Computed values

Q: What does DFT-PBEsol give for Mg₂InSbO₆ (space group R3)?
A: The bulk modulus is 159 GPa.

Q: What does HSE12 give for KSrSb (space group P63/mmc)?
A: The theoretical band gap is 1.24 eV.